Calculated properties

We ran r²SCAN on NiCo3Mn4 (I4/mmm) and found that its V/N is 11.7 A^3/atom. We ran r²SCAN on Ga2NiTb (Cmcm) and found that its V/N is 17.2 A^3/atom. We ran r²SCAN on Pb3TlCa4 (P4/mmm) and found that its V/N is 29.7 A^3/atom. When Cs2Ag2HgCl6 (R-3m) is calculated with r2SCAN+rVV10, the V/N is 30.7 A^3/atom.